compound & symmetry & system & observed & theory & work function Φ [eV] \\
\hline
ThCo2Al5 & Immm & (100) surface, no spin & - & r²SCAN & 4.38 \\
orthorhombic HoGeSi & Cmcm & (151) facet & - & LDA & 3.75 \\
orthorhombic scandium monocarbide & Pnma & (010) facet & - & PBEsol & 3.62 \\
monoclinic Hf5N2 & C2/c & (22-1) facet & - & r²SCAN+rVV10 & 4.08 \\
orthorhombic La6PtAg5 & Cmmm & (100) facet & - & r²SCAN & 2.98 \\
rhombohedral AlTiN2 & R-3m & (10-14) facet & - & r²SCAN & 2.68 \\
Sc4SiS2 & Cmcm & (130) surface & - & r²SCAN & 3.43 \\
luzonite Cu3AsS4 & - & (102) facet & - & r²SCAN & 5.54 \\
monoclinic TaTeS & P2_1/m & (001) facet & - & vdW-DF3-opt2 & 5.44 \\
trigonal La3N2 & P-3m1 & (0001) facet & - & r²SCAN+rVV10 & 3.65 \\
Ta2Nb3 & I4/mmm & (110) surface & - & r²SCAN & 4.66 \\
cubic neodymium hexaboride & Pm-3m & (111) facet & NdB6 (Pm-3m): work function = 3.3 eV & r²SCAN & 4.05 \\
tetragonal Nb2FeB2 & P4/mbm & (100) facet & - & r²SCAN & 4.33 \\
hcp copper & P6_3/mmc & (10-11) facet & Cu (phase not stated): work function = 4.59 eV (one particular crystal face) & r²SCAN+rVV10 & 4.70 \\
orthorhombic SnSe3 & Cmcm & (111) facet & - & r²SCAN+rVV10 & 4.94 \\
orthorhombic Zr3RuO & Cmcm & (130) facet & - & LDA & 4.11 \\
tetragonal TaSi & P4/nmm & (001) facet & - & r²SCAN & 4.67 \\
orthorhombic PtAuAsS2 & Cmc2_1 & (130) facet & - & r²SCAN & 5.57 \\
monoclinic Mn3Ga2Al2 & C2/m & (10-1) facet & - & r²SCAN & 4.21 \\
Ni3B & Pnma & (111) surface, no spin & - & r²SCAN+rVV10 & 4.81 \\
orthorhombic GdPdIn & Pnma & (110) facet & - & r²SCAN & 3.68 \\
tetragonal CsMn2P2 & I4/mmm & (001) facet & - & r²SCAN & 1.19 \\
Sr2GaN & Cmcm & (150) surface & - & r²SCAN & 2.53 \\
L12 Pt3Ag & - & (221) facet & - & r²SCAN+rVV10 & 5.20 \\